Simulation summary

* LuWN3 (space group P21/m): rev-vdW-DF2 mean electron effective mass 0.44 electron masses
* MgGa2Te4 (space group I-4): WC (remark: doubtful) mean electron effective mass 0.27 electron masses